- a-SiO2 surface, OH coverage 4.1 nm⁻², reaction O-H* + SiPh(OMe)3 → O-SiPh(OMe)2* + MeOH (first ligand exchange), 1.45 nm² cell: r2SCAN+rVV10 (remark: this method missed its lab check on barriers; one patch of a glass that a learned potential made) forward reaction barrier from the adsorbed state 1.30 eV, apparent activation energy (TS relative to the separated reactants) -0.16 eV, barrier for the back reaction of the adsorbed products 1.18 eV, overall reaction barrier, maximum energy rise from any state to a subsequent state, including product desorption 1.30 eV
- hydrogen-terminated Si(001)-2×1 surface, reaction H* + H* → H2(g) (recombinative desorption; both atoms leave one Si atom) with both atoms from the first of two neighbouring top atoms that aren't dimerised (SiH-H and GeH-H), 2.36 nm² cell: RPBE//r2SCAN+rVV10 (remark: r2SCAN+rVV10 missed its lab check on barriers) E_act 1.89 eV, barrier for the back reaction of the adsorbed products 0.22 eV